Calculated properties

Crystal, Space group, Case, Theory, Remark, Result
hexagonal BN, -, "Au substitutional on B, optimal growth conditions for doping, Au at 0 eV and B at -1.77 eV on a chemical-potential scale where the pure elements are 0", r²SCAN+rVV10 with HSE06 band edges, not converged with the cell's size; an unsure finite-size correction; not checked against measurements, "defect formation energy ΔHD,q (q = +2, EF = EV) 7.63 eV"
crystalline InP (F-43m) containing 6.25 O_P impurities per hundred P sites (1.2×10²¹ cm⁻³), -, "ordered neutral dopants, lattice constants fixed at pristine r2SCAN+rVV10 values", r²SCAN, not checked against measurements, average linear lattice strain if the cell were allowed to relax -0.729 %; lattice strain Δa/a0 normalised by the number of dopant atoms per unit volume -5.95 Å3; calculated energy gap change attributable purely to doping-induced lattice strain 0.128 eV
"hydroxylated (-111) surface of monoclinic ZrO₂, bearing 4.5 bridging OH groups per square nanometre", -, "reaction O-Zr(C5H5)(NMe2)2* + H2O → O-Zr(C5H5)(NMe2)(OH)* + HNMe2 (co-reactant's ligand exchange; following O-H* + ZrCp(NMe2)3 → O-Zr(C5H5)(NMe2)2* + HNMe2; the grafted Zr is bonded to two O of the surface), lateral cell area of 1.33 nm²", rev-vdW-DF2//r²SCAN+rVV10, r2SCAN+rVV10 missed its lab check on barriers; a higher saddle may lie on the way; the barrier may be largely the molecule's release from another site, Ea (relative to the adsorbed state) 1.62 eV; energy of the transition state above the separated reactants 0.59 eV; ΔE‡_rev (adsorbed products) 0.82 eV
α-cristobalite SiO2(101) with 4.9 single silanols per nm², -, "N atom (in C8H21HfN2; bonded to 2 C and Hf; one of 2 alike) of the adsorbed product of the step O-Hf(NEt2)3* → O-HfH(NEt2)2* + EtN=CHMe (earlier: Hf(NEt2)4 binds at O-H and loses NEt2 as HNEt2), coverage 0.61 per nm²", PBEsol ΔSCF on r²SCAN+rVV10 geometries, "its lab check passed, but had no case like this; the product may have lower forms", N 1s core-electron binding energy (CEBE) from the adsorbate-free substrate's vacuum level on a scale anchored to one measured line 402.85 eV
the gas-phase dissociation AlH3 → AlH2 + H, -, -, r²SCAN-D4//ωB97X-D3(BJ), not checked against measurements, bond dissociation energy at 0 K 3.41 eV
adsorbate-free monoclinic HfO₂(-111) surface, -, "ordered monolayer of the phosphonic acid C8H19O3P (R-PO(OH)2 → RPO3H* + H*, R = octyl, H* on a surface anion), grafting density 4.58 molecules/nm², 2 per simulation cell", r²SCAN+rVV10 on rev-vdW-DF2 geometries, "this kind of calculation missed its lab check; such changes were mostly too negative; a proton has passed between the heads, so the equation gives their average form", coating-induced vacuum level shift without band bending -1.37 eV
a-InGaZnO₄ (cooling rate 270 K/ps), -, "In atom (bonded to 5 O at 2.04 to 2.26 Å), quenched sample no. 4, free of defects", r²SCAN, "such values missed their lab check, which had only other elements; a learned potential made the glass", ¹¹⁵In quadrupole coupling C_Q (eQV_zz/h) -199 MHz; electric field gradient asymmetry parameter 0.32
Cu substituting for Co at the coincidence interface of B20 CoSi(001) with Ti-terminated TiN(111), -, "solute coverage 1 atom per 1.15 nm², 6:15 coincidence cell, 0° rotation, TiN strained 1.5% and -2.4%", r²SCAN, "this method missed its lab check; an idealized interface, with no sites tried inside the TiN; the host has moments that may be an artifact; the interface was relaxed in a higher electronic state; the conductor would break within itself first", "effect of solute on work of separation, per solute atom, Rice-Wang (positive = cohesion-enhancing, negative = embrittling), TiN-side fracture surface carrying the solute 1.04 eV; change in work of separation per unit area, solute on the TiN fracture surface 0.14 J/m^2"
(120) twin in C54-type TiSi₂, -, "a shortest, c longest", PBEsol + Landauer transport, the same calculation in r2SCAN missed its lab check on pure metals' clean boundaries; a lower structure may exist, ASR (area-specific resistance) 1.98 fΩ m²; R̄ 55.7 %; area-normalized Landauer conductance 0.2807 ×10¹⁵ S/m²
a shorted capacitor of tetragonal (P4mm) BaTiO3 (001) between SrO-ended SrRuO3(001) electrodes, -, "25 cation planes thick, ending in TiO2, cubic perovskite SrRuO3 strained to fit the film, abrupt single-domain model", r²SCAN+rVV10, "not checked against measurements; a band edge is near the Fermi level in r2SCAN+rVV10, so carriers may spill into the film", out-of-plane E-field in the film (negative if depolarizing) -1.9 MV/cm
"Nb-doped β-Ga₂O₃ (C2/m, 8.33% of Ga sites substituted, 3.2×10²¹ cm⁻³)", -, "neutral dopant in a periodic supercell, site coordinated by 6 O, undoped r2SCAN lattice parameters, Cs site symmetry, without SOC", LAK on r²SCAN geometries, "not checked against measurements; dopant states pin the Fermi level, so the carrier count is an estimate", calculated mean energy of the majority-spin Nb d level in the gap (above the valence band edge) 3.46 eV; calculated bottom of the majority-spin Nb d level in the gap (above the valence band edge) 3.32 eV; calculated top of the majority-spin Nb d level in the gap (above the valence band edge) 3.56 eV; filling of the majority-spin Nb d level in the gap 100 %; share on Nb of the majority-spin Nb d level in the gap 82 %
BaGa2H2, P-3m1, r2SCAN structure, r²SCAN+SOC, "its Fermi surface is small, so slight doping could change this greatly", vF (Fermi-surface average) 5.14 ×10⁵ m/s
SiCl₂CH₂CHCH₂* → CH₂CHCH₂* + SiCl₂* on Si-terminated CoSi₂(111), -, -, harmonic transition-state theory on r²SCAN+rVV10//rev-vdW-DF2, the same calculation in rev-vdW-DF2 missed its lab check on barriers, "base-10 logarithm of the forward reaction rate constant in s⁻¹ at 200 °C 5.3; base-10 logarithm of the forward reaction rate constant in s⁻¹ at 300 °C 6.9; base-10 logarithm of the forward reaction rate constant in s⁻¹ at 400 °C 7.9; log10 kb (s⁻¹ per site, unit coverages) at 300 °C 7.6"
GaAl7N8, Cm, "interstitial Ti, an ordered alloy", r²SCAN with HSE06 band edges, a lower state may be missing; less sure for a partly filled d or f shell; an unsure finite-size correction; the host's gap may be too narrow, transition level (3+/4+) above Ev 1.13 eV; transition level (3+/4+) below Ec 4.10 eV; triple donor level (2+/3+) above Ev 2.18 eV; triple donor level (2+/3+) below Ec 3.05 eV
TiB2, P6/mmm, "interstitial O, most stable site, O next to 1 B", r²SCAN, -, lowest of the three local vibrational mode energies of O (host atoms fixed) 83 meV; intermediate ħω of the three localized O modes in a rigid host lattice 83 meV; vibrational quantum hν of O in a rigid host (stiffest of three modes) 96 meV
amorphous Al₂O₃ with 7.2 OH/nm², -, "reaction [C3H4F3S]* + MoO2Cl2 → Cl* + [C3H4F3S]MoO2Cl at a full inhibitor layer of CF3C2H4SH (bound by CF3C2H4SH + OH* → C3H4SF3* + H2O; 2.7 per nm²), less one molecule per cell,, at a gas pressure of 10 Pa, in a 1.11 nm² simulation cell", transition-state theory on HSE06-D3(BJ)//r²SCAN+rVV10, not checked against measurements; an unconfirmed saddle; one patch of a glass that a learned potential made; other bonds change too; the slab has a lower form; with estimated vibrations, "common logarithm of the net per-site reaction rate in s⁻¹ at 250 °C, competition from other reactions ignored 4.2; common logarithm of the net per-site reaction rate in s⁻¹ at 400 °C, competition from other reactions ignored 4.2; common logarithm of the net per-site reaction rate in s⁻¹ at 550 °C, competition from other reactions ignored 4.1"
H-passivated InP(001) with a 2×2 reconstruction, -, "neutral S atom on P's site, one H per dimer, 1.39 nm² cell", HSE06-D3(BJ)//r²SCAN+rVV10, r2SCAN+rVV10 missed its lab check, segregation energy from the ninth atomic layer to the third atomic layer (negative if favourable) -0.39 eV; segregation energy from the ninth atomic layer to the fifth atomic layer (negative if favourable) -0.15 eV; segregation energy from the ninth atomic layer to the seventh atomic layer (negative if favourable) -0.08 eV
ordered Sc₀.₁₂₅Al₀.₈₇₅N, Cm, "interstitial C atom, atomically ordered alloy", DD-RSH-CAM, a lower state may be missing; this method missed its lab check, transition level (3+/4+) above Ev 1.64 eV; transition level (3+/4+) below Ec 4.38 eV; triple donor level (2+/3+) above Ev 1.96 eV; triple donor level (2+/3+) below Ec 4.05 eV; double donor level (+/2+) above Ev 2.59 eV; double donor level (+/2+) below Ec 3.42 eV
amorphous In-Ga-Zn-O (In:Ga:Zn = 3:1:1), -, "O atom (neighbours Zn at 1.95 Å (which has 4 O), Zn at 1.96 Å (4 O), Zn at 2.05 Å (4 O), In at 2.23 Å (6 O); 2.9 Å from the defect) at an O vacancy (charge +2; the missing O was bonded to 2 In and 2 Zn; nearest metals In at 2.0 Å, Zn at 2.3 Å, Zn at 2.3 Å, In at 3.0 Å and Zn at 3.4 Å)", r²SCAN with half a core hole, such values missed their lab check; a learned potential made the glass; includes a lasting rearrangement of the glass, O K-edge NEXAFS onset shift referenced to the same atom without the defect 0.32 eV; defect-induced shift of the same atom's O K-edge absorption centroid 0.12 eV
amorphous GaZnO_x (Ga/Zn = 5/1), -, "O atom (bonded to 3 Ga at 1.85 to 1.91 Å), quenched sample no. 2, free of defects", r²SCAN with semicore states, such values missed their lab check; a learned potential made the glass, ¹⁷O quadrupolar coupling constant C_Q 5.99 MHz
clean Ge(001)-2×1 whose outermost atomic layer is Si, -, "reaction GeH4(g) → GeH3* + H* (dissociative adsorption) at the two atoms of one dimer (bare Si and bare Si), lateral cell area of 2.56 nm²", RPBE//r²SCAN+rVV10, not checked against measurements, reactant adsorption energy (negative if bound) 0.11 eV; product energy referenced to the separated reactants -1.76 eV
amorphous In-Ga-Zn-O (In:Ga:Zn = 1:1:4), -, -, r²SCAN, a learned potential made the glass, fraction of oxygen atoms in 3-fold coordination 29 %; fraction of oxygen atoms in 4-fold coordination 71 %
"Zn and Zr co-doped wurtzite AlN (16.7% and 16.7% of cation sites, respectively)", -, "zero stress, one Al₃₂Zn₈Zr₈N₄₈ special quasirandom structure (SQS)", PBEsol, not checked against measurements, unit-cell edge length a 3.225 Å; lattice constant c 5.055 Å
bare Ru(0001), -, "surface Ru atom (bonded to 9 Ru, and to W of the adsorbate; 0.1 Å above the adsorbate-free surface's top heavy atom) beside the adsorbed product of the step WCl5 → WCl4* + Cl*, coverage 0.99 per nm²", RPBE ΔSCF on r²SCAN+rVV10 geometries, "its lab check passed, but had no case like this; the product may have lower forms", "Ru 3d5/2 core-level binding energy (CLBE, Fermi-level reference, aligned to one measured peak) 279.90 eV; Ru 3d5/2 binding energy shift relative to the substrate peak -0.10 eV"